Simulation summary

1. GeO4Ti (Cmmm, #65), (010) surface plane, 12.9 Å thick film: DFT (PBEsol) average nearest-neighbor distance 1.864 Å, slab thickness d between the centres of the outermost atoms 12.36 Å, shortest nearest-neighbor distance 1.801 Å